According to r2SCAN+rVV10, a gain peak (mostly the O-H stretch of weakly hydrogen-bonded OH bonded to Si) in the infrared difference spectrum (after less before, reacting groups only, field normal to the surface, 20 cm-1 line width) of the step O-SiMe3* + Si2Cl6 → O-Si(SiCl3)Cl2* + SiMe3Cl (earlier: SiMe3(NMe2) binds at O-H and loses NMe2 as HNMe2; SiCl3 = trichlorosilyl) on Q³ α-cristobalite SiO2(101) surface (4.9 SiOH nm⁻²) (1.6 nm² supercell) (remark: such values missed their lab check in r2SCAN+rVV10; the product may have lower forms) has a harmonic wavenumber of 3759 cm-1.